At the SG4 level, K2NiF4-type Rb2ZnF4 shows a theoretical band-gap energy of 4.40 eV.
According to PBEsol, Ti3V2N4 (No. 12) (at 4 GPa) has an electronic DOS in a window of about ±0.2 eV centered on the Fermi energy of 0.301 states/eV per atom.
At the r2SCAN level, CsBe4Sb3 (P4/mmm) (on the lattice of CsBe4As3) shows an average distance from each atom to its closest neighbor of 2.526 angstrom and an average distance from the Sb site to its first coordination shell of 2.418 angstrom.
According to PET-OMAD-S+D3(BJ) (machine-learned potential), C24H18N6 (P-1) (at 0.5 GPa) (remark: without LO-TO splitting) has a highest Γ-point phonon frequency of 3108 cm⁻¹.
At the PBEsol level, BaZnCdGa2 (No. 44) shows a B0 of 51 GPa.
At the PBEsol level, α-WO3 (No. 130) (+1.2% uniaxial deformation along [100]) shows an energy difference ΔE with respect to the unstrained lattice of 1.376 meV atom⁻¹ and a uniaxial normal stress (compression negative) of 2.682 GPa.
At the MS1 level, HfV3Pb2C2 (No. 156) shows a theoretical band-gap energy of 0.00 eV.
At the PBEsol level, Sr2NiCuP2 (No. 187) (remark: without LO-TO splitting) shows a highest Γ-point phonon frequency of 311 cm⁻¹.
When unstrained BaB2O4 (beta, R3c) is measured, the size of the birefringence is 0.118. When unstrained BaB2O4 (β, R3c) is measured, the refractive index is 1.66 (single crystal). According to r2SCAN, β-BBO (BaB2O4) (-2% uniaxial deformation along [0001]) has a lowest zone-centre optic mode frequency (negative when imaginary) of 58.93 cm⁻¹, an average high-frequency dielectric constant of 2.717, an orientationally averaged refractive index in the long-wavelength limit of 1.648 and an optical anisotropy Δn (ne − no) of -0.117.
According to PBEsol, NbWGaC (No. 6) has a volume per atom of 13.5 Å³ per atom.
According to r2SCAN, Ti2PtAl3 (P63/mmc) has a volume per atom of 15.7 Å³ per atom.
At the PBEsol level, Mo5Ni4 (I4/mmm) shows an electronic DOS in a window of about ±0.2 eV centered on the Fermi energy of 0.894 states/eV per atom.
At the SOGGA level, tetragonal LaVO4 (No. 141) (+2% [100] uniaxial strain, lateral dimensions fixed) (remark: doubtful) shows an orientationally averaged effective hole mass (harmonic average) of 1.462 m0.
At the HSE06 level, Ga3AlN3P (No. 160) ((0001) biaxial strain, ε∥ = -1.5%, ε⊥ = 0) shows a theoretical band-gap energy of 0.89 eV.
According to GFN1-xTB (tight binding), BiSe2 (No. 12) (-1.2% uniaxial deformation along [010]) has a volume per atom of 23.5 Å³ per atom.
At the r2SCAN level, TaNi3 (No. 59) ((001)-plane biaxial strain: -0.5%) shows a d_max from Ta to its first coordination shell of 2.620 angstrom and an εzz (z normal to the (001) plane) of 0.453 %.
At the PBEsol level, Ta5Mn4Co (No. 123) shows a B0 of 251 GPa.
According to rVV10, Kr (Fm-3m) has a νH of 0.285.
At the SevenNet-0+D3(BJ) (machine-learned potential) level, Rb2NaNbO4 (I-42m) shows a lowest zone-centre optic mode frequency (negative when imaginary) of 65.07 cm⁻¹.
According to HSE06, Hf2Sn (No. 194) has a volume per atom of 21.4 Å³ per atom.
According to AM05, Mg2MnAs2O8 (No. 2) has a magnetic moment per atom of 0.38 μB/atom.
According to HSE06, Y2Pt2In (No. 127) has a formation energy per atom of -1.24 eV/atom.
According to r2SCAN+rVV10, C3H3BrN2O3 (No. 11) (at 6 GPa) has a volume per atom of 9.2 Å³ per atom.
According to r2SCAN, hexagonal SrNiO3 (P63/mmc) (+3% uniaxial strain along [1-100], other dimensions held) (remark: doubtful) has an orientationally averaged effective hole mass (harmonic average) of 3.893 m0.